Calculated properties

Q: What does r²SCAN give for a neutral vacant B site (VB) (9-fold site) in TaRuB in Pmma, orthorhombic (cell size N_atoms = 36)?
A: The average DOS within approximately ±0.4 eV of the Fermi level is 0.413 states/eV per atom.

Q: What does WC give for a Zr-for-Mo substitution (ZrMo) in wolframite-type MgMoO₄ in P2/c, monoclinic (with 25% zirconium)?
A: The total spin magnetic moment of the cell is 2 Bohr magnetons and the highest spin moment of any atom is 0.693 Bohr magnetons.

Task: estimate the PET-MAD-S 1.6 (machine-learned potential) result for a (110)-oriented surface of V₄MoIr₅ in P4/mmm, tetragonal (slab thickness = 7.7 Å).
Answer: surface energy γ 3.20 J m-2

Task: estimate the GGA-PBEsol result for a S-for-O substitution (SO) (site 2 of 3) in huntite-type EuAl₃B₄O₁₂ (on 1 of 24 sublattice sites).
Answer: a-axis length 9.491 angstrom, c lattice constant 7.365 angstrom, average distance from the impurity site to its closest neighbour 1.787 angstrom and relative change in volume per atom 3.936 %

Q: What does rVV10 give for a 2D sheet of Sn₂ZnO₃ in Pmn2₁, orthorhombic (2-layer-thick film)?
A: The electron affinity is 3.48 eV.

Q: What does SCAN+rVV10 give for a (10-10)-oriented surface of CaPd₂Sn in P6₃/mmc, hexagonal (slab thickness = 11.8 Å)?
A: The E_vac − E_F is 3.58 eV.

Task: estimate the GGA-PBEsol result for a Fe-for-Al substitution (FeAl) in NiCuAl₂ in Fm-3m, cubic (on 1 of 16 sublattice sites).
Answer: a-axis length 5.795 angstrom, doped-site bond distance d_avg, averaged over the 8 nearest neighbours 2.509 angstrom and relative change in volume per atom -0.455 %

Q: What does HSE give for Zn3S2Te in P3m1?
A: The calculated largest gap near E_F is 1.229 eV and the calculated energy separation between the highest filled and lowest empty states is 1.229 eV.

Task: estimate the r2SCAN-L result for a 2D sheet of Cu₂CrS₄ in I-42m, tetragonal (1L).
Answer: electron affinity 5.08 eV

Task: estimate the r²SCAN result for a neutral vacant Co site (VCo) in CoAgCu₃ in R3m, rhombohedral (relative to the pure elements, supercell of 35 atoms).
Answer: formation energy 1.45 eV

Q: What does r²SCAN give for Sn substituting for V in TaVO5 in Pnma (1 in 4)?
A: The a-axis length is 12.01 angstrom, the b lattice parameter is 5.602 angstrom, the c lattice constant is 7.059 angstrom, the doped-site bond distance d_avg, averaged over the 4 nearest neighbours is 1.907 angstrom and the relative change in volume per atom is 2.660 %.

Q: What does r²SCAN give for a (110)-oriented surface of TiVCrMn in P4mm, tetragonal (slab thickness = 8.2 Å) (remark: doubtful: the cells may be in different spin or electronic states, so their differences needn't come from the stated change)?
A: The average DOS within approximately ±0.2 eV of the Fermi level is 1.314 states/eV per atom.

Q: What does HSE06+D3 give for a 2D sheet of Sb₄STe₅ in C2/m, monoclinic (1L)?
A: The average nearest-neighbor distance ⟨d_NN⟩ is 2.947 angstrom, the thickness t measured between outermost atomic centres is 7.344 angstrom, the a-axis length is 4.177 angstrom and the b lattice parameter is 7.222 angstrom.

Task: estimate the r²SCAN result for a Pd-for-Ge substitution (PdGe) in Hf₂Ge in I4/mcm, tetragonal (with 12.5% palladium).
Answer: average DOS within approximately ±0.4 eV of the Fermi level 0.565 states/eV per atom

Task: estimate the HSE result for the (101) surface of α-cristobalite GeO2 in P41212 (8.2 Å film).
Answer: average nearest-neighbor distance ⟨d_NN⟩ 1.750 angstrom, distance between the top and bottom atomic planes of the slab 5.596 angstrom and minimum interatomic distance 1.724 angstrom

Task: estimate the HSE result for a P-for-N substitution (PN) (site 1 of 3) in Ta₂Nb₄CN₅ in P-6m2, hexagonal (on 1 of 20 sublattice sites).
Answer: energy of substitution 2.90 eV

Q: What does r2SCAN+rVV10 give for a (010)-oriented surface of Sc₂WBiO₈ in Cmmm, orthorhombic (slab thickness = 6.9 Å)?
A: The calculated energy band gap is 0.00 eV.

Q: What does GGA-PBEsol give for a neutral native Zr interstitial (Zrᵢ) in Zr₂Sn in I4/mmm, tetragonal (27-atom cell, Sn-rich growth conditions)?
A: The formation energy is 5.45 eV.

Q: What does r²SCAN give for O substituting for N (next to 3 Hf, 2 N and 3 Ti) in HfZrTiN3 in P-6m2 (1 in 24)?
A: The a-axis length is 3.094 angstrom, the c lattice constant is 16.06 angstrom, the doped-site bond distance d_avg, averaged over the 8 nearest neighbours is 2.348 angstrom and the relative change in volume per atom is 0.112 %.

Q: What does r²SCAN give for CoNiAu₂Sn₈ in I4/mmm, tetragonal (remark: doubtful)?
A: The ΔH_mix relative to NiAuSn₄ (P4/mmm) and CoAuSn₄ (P4/mmm) is -1.588 meV per atom.

Task: estimate the HISS result for Sb substituting for Hf in Hf3Zn3N in Fd-3m (1 in 12).
Answer: average DOS within approximately ±0.4 eV of the Fermi level 0.382 states/eV per atom

Task: estimate the r2SCAN+D3(BJ) result for a Ge-for-N substitution (GeN) (6-fold site) in wurtsalt ZnZrN₂ (on 1 of 18 sublattice sites).
Answer: energy of substitution 4.23 eV

Q: What does HSE give for PtPd₃Ni₄Si₈ in Pm, monoclinic?
A: The average DOS within approximately ±0.4 eV of the Fermi level is 0.204 states/eV per atom.

Task: estimate the AM05 result for an Al-for-Hg substitution (AlHg) in HgZn₂SSe₂ in P3m1, trigonal (on 1 of 4 sublattice sites) (remark: doubtful: it includes the strain energy of another functional's geometry).
Answer: energy of substitution -0.72 eV

Q: What does LDA give for the (100) surface of MgRh2Zn2 in P4/mbm (3.4 Å film) (remark: doubtful: it includes the strain energy of another functional's geometry)?
A: The surface energy γ is 1.60 J m-2.

Q: What does GGA-PBEsol give for a Sb-for-Te substitution (SbTe) in SnTe₂ in Pa-3, cubic (on 1 of 16 sublattice sites) (remark: doubtful: the average over energy may be far from the value at the Fermi level itself, and can even change the other way)?
A: The average DOS within approximately ±0.4 eV of the Fermi level is 0.328 states/eV per atom.

Task: estimate the HSE result for a film, in (110) orientation, of W₆Ag (t_film ≈ 8 Å, surface ∥ parent {521}_cubic) (remark: doubtful: this k-mesh is coarse for a metal).
Answer: E_vac − E_F 3.95 eV

Q: What does SCAN give for a neutral Al-on-Ga antisite (site 2 of 2) in Ga4Al3Sb7 in P1 (28-atom cell, from the pure elements) (remark: doubtful: it includes the strain energy of another functional's geometry)?
A: The formation energy is -0.11 eV.

Task: estimate the rVV10 result for a neutral vacant Ti site (VTi) in TiP₂S₆ in R3, rhombohedral (relative to the pure elements, supercell of 36 atoms).
Answer: formation energy 7.67 eV

Q: What does HSE give for a (001)-oriented surface of Pd₄Cu₃In₂ in C2/m, monoclinic (slab thickness = 15.9 Å)?
A: The calculated energy band gap is 0.00 eV.

Task: estimate the r2SCAN+SOC result for a (100)-oriented surface of SrZn₃ in Pmmn, orthorhombic (slab thickness = 8.6 Å).
Answer: E_vac − E_F 3.32 eV

Experiment gives ZnS (phase not stated) an electron affinity of 3.9 eV (300 K).
Task: estimate the r²SCAN result for a (11-20)-oriented surface of 15R-ZnS (slab thickness = 5.7 Å).
Answer: electron affinity 3.21 eV